Task: estimate the r²SCAN ΔSCF on r²SCAN+rVV10 geometries result for a C atom (bonded to 3 H and C) of intact adsorbed acetylacetone (enol) on bare Mo(110) surface (adsorption density 0.89 nm⁻²) (remark: its lab check passed, but had no case like this).
Answer: C 1s core-level binding energy relative to EF (calibrated against one experimental peak) 285.03 eV

Task: estimate the r²SCAN on r²SCAN+rVV10 geometries result for reacted MoOCl4 (split into Cl3MoO (on O) and Cl (on Hf)) on amorphous HfO2 bearing 6.7 OH groups per square nanometer (adsorption density 0.84 nm⁻²) (remark: one small patch, and a learned potential made the glass; other products may be lower).
Answer: adsorbate-induced vacuum level shift relative to the adsorbate-free surface 1.51 eV

Task: estimate the PBEsol (partly with r²SCAN force constants) + T-matrix and Boltzmann transport result for substitutional Pt in Si (q = +1, 1 unpaired spin, defect density 1e20 cm⁻³, without phonon-carrier scattering) (remark: the same calculation in r2SCAN missed its lab check on dopants that give free carriers; leaves out scattering by the defect's spin or reorientation; rough, as its electronic state depends on the k-points).
Answer: average phonon-defect scattering rate at 1 THz due to the mass difference only 1.7 ns⁻¹, average phonon-defect scattering rate at 1.5 THz due to the mass difference only 19 ns⁻¹, average phonon-defect scattering rate at 2 THz due to the mass difference only 350 ns⁻¹, average phonon-defect scattering rate at 3 THz due to the mass difference only 75 ns⁻¹, average phonon-defect scattering rate at 4 THz due to the mass difference only 50 ns⁻¹ and average phonon-defect scattering rate at 6 THz due to the mass difference only 60 ns⁻¹

Q: What does scalar-relativistic r²SCAN give for the Ga + Ru system (two neutral atoms in free space) (lowest-energy electronic solution found, classical scattering integral over the repulsive part of the pair potential, Ru impact on Ga at rest, energy as E_lab) (remark: not checked against measurements)?
A: The nuclear stopping cross section at 245 eV is 499 eV Å², the nuclear stopping cross section at 735 eV is 943 eV Å², the nuclear stopping cross section at 2450 eV is 1720 eV Å² and the nuclear stopping cross section at 7349 eV is 2810 eV Å².

Q: What does rev-vdW-DF2 give for Al/Ni-terminated NiAl(110) with adsorbed Al(C2H5)F2?
A: The change in zero-point energy upon adsorption is 0.01 eV, the net charge of the adsorbed species by Bader analysis is -0.36 e, the adsorption-induced work function change at a coverage of one adsorbate per 0.94 nm² is -0.15 eV and the highest harmonic wavenumber of the adsorbate is 2982 cm⁻¹.

Task: estimate the HSE06 hybrid DFT result for intact In–O bond near the amorphous Al2O3/amorphous InGaZn4O7 interface (2.0 Å into the amorphous InGaZn4O7 from interface 2, total charge 0, reaction: among the atoms of In-O + HF, a step that breaks In-O, Zn-F, Zn-O, Zn-O, O-H and Al-O and forms In-F, Zn-O, Zn-O, Zn-F, O-Al, Al-O and O-H) (remark: one path at one site in one model; a more direct path may be much lower; not checked against measurements).
Answer: ETS − EIS 0.51 eV and reverse barrier 1.18 eV

Q: What does r2SCAN meta-GGA give for an O atom (bonded to 1 Ga and 2 Zn at 1.85 to 1.94 Å) in amorphous oxide with a metal composition of In:Ga:Zn = 1:3:2 (quenched sample no. 3, free of defects) (remark: such values missed their lab check; a learned potential made the glass)?
A: The ¹⁷O quadrupolar coupling constant C_Q is 5.03 MHz and the ηQ is 0.38.

Task: estimate the transition-state theory on r²SCAN+rVV10 result for a single carbon adatom on a bare AlN(10-10) surface (remark: this method missed its lab check on barriers).
Answer: jump rate per path in the next-easiest direction after the easiest at 25 °C 6e-33 s⁻¹, jump rate per path in the next-easiest direction after the easiest at 100 °C 7.5e-24 s⁻¹, jump rate per path in the next-easiest direction after the easiest at 250 °C 1.8e-13 s⁻¹ and jump rate per path in the next-easiest direction after the easiest at 400 °C 1.1e-07 s⁻¹

Task: estimate the r²SCAN-D4//ωB97X-D3(BJ) result for the reactant complex of the gas-phase abstraction MoH2Cp2 + Cl → MoHCp2 + HCl (doublet) (remark: not checked against measurements).
Answer: ΔH(298 K) relative to separated reactants -167.6 kJ/mol

Q: What does PBE0-D3(BJ)/SMD//B3LYP-D4 give for the aqueous cleavage of the Sn-O bond of Sn(CH3)(OH)2-OSn(OH)2CH3 (a cluster model of a tin-oxo resist) by H3PO4 (3 further explicit waters, etchant at 1 mol/L, a path on which the metal first binds the new group) (remark: this method missed its lab check; the metal has fewer neighbors than in many solids, so may react far more easily than its film; the metal may hold too few waters; ωB97M-V's barriers on metals are below measured ones; forms with a further bridge, which can be much lower, were left out)?
A: The ΔG‡ at 25 °C (maximum rise in G from the reactants or any prior on- or off-path minimum) is 25.2 kJ/mol and the log10 of the reaction rate per bond in 1/s from the Eyring equation at 25 °C with 1 M etchant is 8.4.

Q: What does r²SCAN+rVV10 give for lone vanadium atom on a free-standing one-layer InSe membrane with one missing Se atom in the top face (at the saddle point for penetration through the sheet)?
A: The z − z_mid, with z_mid the mid-plane of the sheet is -1.97 Å, the QTAIM charge of V is 0.96 e, the Hirshfeld spin population of V, N↑ − N↓ is 2.70 μB, the M_tot is 3 μB, the shortest vanadium–selenium distance is 2.43 Å and the shortest vanadium–indium distance is 2.62 Å.

Task: estimate the PBE0-D3(BJ)//ωB97X-D3(BJ) result for the reactant-side complex in the gas-phase protolytic ligand exchange TiF4 + (CH3)2NNH2 → Ti(CH3N(CH3)NH)F3 + HF (singlet state) (remark: not checked against measurements).
Answer: ΔH(298 K) relative to separated reactants -81.4 kJ/mol

Q: What does HSE06 on r²SCAN+rVV10 geometries give for iron-doped ZrO2 in the polar Pca2_1 phase, Fe on 12.5% of cation sites with compensating V_O on 3.12% of O sites (zero external stress, single Zr28Fe4O62 SQS cell, concerted ferroelectric switching by O migration across the cation layers via Pbcm) (remark: includes an atom's hop to another site; an electronic state is unsure)?
A: The calculated Eg (at the transition state) is 3.57 eV.

Task: estimate the r²SCAN+rVV10 on r²SCAN geometries result for the recoil ejection of OH from the surface of amorphous SiO2 (1.4 free OH nm⁻²) (OH launched as a whole along the outward normal, its O having 1 bond to surface Si and lying 0.11 Å below the outermost atom, 1.45 nm² surface cell, T = 0 K) (remark: not checked against measurements; a learned potential made the glass).
Answer: single-point removal energy of neutral OH with no geometry optimization 5.91 eV

Task: estimate the r²SCAN+rVV10 result for a surface Ir atom (bonded to 9 Ir, and to I and Ti of the adsorbate; 0.1 Å above the adsorbate-free surface's top heavy atom; one of 2 alike) beside reacted TiI4 (split into I2Ti (on Ir) and 2 × I (on Ir)) on bare Ir(111) surface (adsorption density 0.98 nm⁻²) (remark: other products may be lower).
Answer: minimum bond distance r_min(Ir–Ir) 2.68 Å, largest bond length d(Ir–Ir) 2.77 Å, d(Ir–I_ads) 2.79 Å and d(Ir–Ti_ads) 3.06 Å

Q: What does harmonic transition-state theory on rev-vdW-DF2 give for the reaction Mo(NH3)(Cp)* → Mo(NH2)(Cp)* + H* on Mo/N-terminated β-Mo2N(001) (remark: this method missed its lab check on barriers)?
A: The log10 of the forward rate constant in s⁻¹ at 200 °C is 12.1, the log10 of the forward rate constant in s⁻¹ at 300 °C is 12.2, the log10 of the forward rate constant in s⁻¹ at 400 °C is 12.2 and the base-10 logarithm of the per-site reverse rate constant in s⁻¹ at 300 °C and unit coverages is -0.8.